DFT results

Q: What does RPBE on rescaled r²SCAN geometries give for the bound S–vacancy pair, with the vacancy on the Si site, in CoSi [P2_13] (remark: not checked against measurements; the small cell strains the interstitial, raising its energy)?
A: The log10 of the vacancy-to-host-atom ratio at which half of the sulfur is trapped at 100 °C is -89.1, the log10 of the vacancy-to-host-atom ratio at which half of the sulfur is trapped at 400 °C is -49.5 and the log10 of the vacancy-to-host-atom ratio at which half of the sulfur is trapped at 800 °C is -31.1.